| compound | space group | case | theory | remark | formation energy [eV] |
|---|---|---|---|---|---|
| cristobalite-like boron phosphate | - | neutral vacant B site, relative to the pure elements, supercell of 30 atoms | GGA-PBE | - | 11.17 |
| B1 hafnium nitride | - | neutral vacant Hf site, nitrogen-rich, 32 atoms/cell | PET-OMAD-S (machine-learned potential) | - | -1.63 |
| Ga3AlP2As2 | P3m1, No. 156 | neutral interstitial Al, relative to the pure elements, supercell of 32 atoms | GGA-PBE | doubtful: it includes the strain energy of another functional's geometry | 2.44 |
| γ-GaSe | R3m | neutral Se vacancy (site 1 of 2), 28-atom cell, Ga-rich | MACE-MPA-0+D3(BJ) (machine-learned potential) | - | 1.44 |
| Li2Mg | Cmcm, No. 63 | neutral Li antisite on the Mg site, lithium-rich, 36 atoms/cell | PET-OMat-S (machine-learned potential) | - | -0.04 |
| TaNb5N6 | Pmm2, No. 25 | neutral vacant Nb site (site 1 of 3), relative to the pure elements, supercell of 24 atoms | optB88-vdW | doubtful: it includes the strain energy of another functional's geometry | 3.95 |
| NbWSe2Te2 | P-6m2 | neutral Te-on-Se antisite, 24-atom cell, from the pure elements | MACE-MPA-0 (machine-learned potential) | doubtful: it includes the strain energy of another functional's geometry | 0.47 |
| ordered Sn0.0625Ge0.0625Si0.875 | P-42m, No. 111 | neutral Ge antisite on the Si site (site 4 of 5), relative to the pure elements, supercell of 32 atoms | LDA | doubtful: it includes the strain energy of another functional's geometry | -0.01 |
| B1 magnesium oxide | - | neutral vacant Mg site, magnesium-rich, 54 atoms/cell | GGA-PBE | - | 8.14 |
| In3GaSe2S2 | P3m1 | neutral In vacancy (site 2 of 3), under +1.5% of biaxial strain in the (0001) plane, 32-atom cell, from the pure elements | MACE-MPA-0 (machine-learned potential) | doubtful: it includes the strain energy of another functional's geometry | 1.48 |
| TaNb2CN2 | P3m1, No. 156 | neutral vacant Ta site, relative to the pure elements, supercell of 24 atoms | PET-OMAD-S (machine-learned potential) | - | 4.64 |
| Mg5ZnO6 | C2/m, No. 12 | neutral vacant O site (next to 6 Mg), relative to the pure elements, supercell of 24 atoms | GGA-PBE | - | 6.66 |
| TaTi3Si2Ge2 | Pmmm, No. 47 | neutral vacant Ta site, relative to the pure elements, supercell of 32 atoms | PET-MAD-S 1.6 (machine-learned potential) | - | 0.73 |
| NbWS2Se2 | P-6m2, No. 187 | neutral Li at an interstitial site, relative to the pure elements, supercell of 24 atoms | PBE+D3(BJ) | - | -1.84 |
| Li2PtSb | F-43m, No. 216 | neutral vacant Sb site, relative to the pure elements, supercell of 32 atoms | optB88-vdW | doubtful: it includes the strain energy of another functional's geometry | 0.92 |
| SnSi2Ge3 | P3m1 | neutral Ge-on-Sn antisite, 24-atom cell, from the pure elements | GGA-PBEsol | - | -0.25 |
| Y2ScInN4 | R3m | neutral In interstitial, 32-atom cell, from the pure elements | GGA-PBEsol | - | 8.61 |
| Cs2RbAgF6 | Fm-3m | neutral Ag vacancy, 40-atom cell, from the pure elements | MACE-MPA-0 (machine-learned potential) | - | 5.88 |
| NaCl-type yttrium bismuthide | - | neutral interstitial Y, yttrium-rich, 32 atoms/cell | GGA-PBE | doubtful | 3.25 |
| Bi2InSbTe6 | - | neutral Bi vacancy (site 2 of 2) in a sheet, 20-atom cell, from the pure elements | SevenNet-0 (machine-learned potential) | - | 1.45 |
| Ir2PtNiSi4 | Pm, No. 6 | neutral vacant Si site (site 3 of 4), relative to the pure elements, supercell of 32 atoms | vdW-DF-C09 | doubtful: it includes the strain energy of another functional's geometry | 3.34 |
| C15 KBi2 | - | neutral K antisite on the Bi site, bismuth-rich, 24 atoms/cell | SCAN | doubtful: it includes the strain energy of another functional's geometry | 1.30 |
| InGa2Sb3 | P3m1, No. 156 | neutral vacant Sb site (next to 3 Ga and 1 In), relative to the pure elements, supercell of 24 atoms | GGA-PBE | - | 2.14 |
| ordered HfSe1.5Te0.5 | P3m1, No. 156 | neutral vacant Se site (site 2 of 3), relative to the pure elements, supercell of 24 atoms | SevenNet-l3i5 (machine-learned potential) | doubtful: it includes the strain energy of another functional's geometry | 3.27 |
| AgCuAl | P3m1, No. 156 | neutral vacant Cu site, relative to the pure elements, supercell of 27 atoms | optB88-vdW | - | 0.74 |
| Ga2Al5As5Sb2 | R3m, No. 160 | neutral Sb antisite on the As site (site 5 of 5), relative to the pure elements, supercell of 42 atoms | PBE+D3(BJ) | doubtful: it includes the strain energy of another functional's geometry | 0.64 |
| La4BiSb | I4mm, No. 107 | neutral vacant Bi site, relative to the pure elements, supercell of 30 atoms | PBE+D3(BJ) | - | 4.05 |
| Ga8Te2Se5S | Pm, No. 6 | neutral interstitial S, relative to the pure elements, supercell of 32 atoms | BLYP+D3 | doubtful: it includes the strain energy of another functional's geometry | 1.61 |
| Ba2GeSi | Amm2 | neutral Ba interstitial, 28-atom cell, from the pure elements | PET-MAD-S 1.6 (machine-learned potential) | - | 2.26 |
| HfZrPtS6 | - | neutral vacant Hf site in a sheet, relative to the pure elements, supercell of 36 atoms | GGA-PBE | - | 8.57 |
| K3AuGe4 | Pmmn, No. 59 | neutral vacant Au site, relative to the pure elements, supercell of 32 atoms | r²SCAN | doubtful | 1.37 |
| Au3Ag3In2 | P2, No. 3 | neutral vacant Ag site (site 1 of 3), relative to the pure elements, supercell of 32 atoms | GGA-PBEsol | - | 0.49 |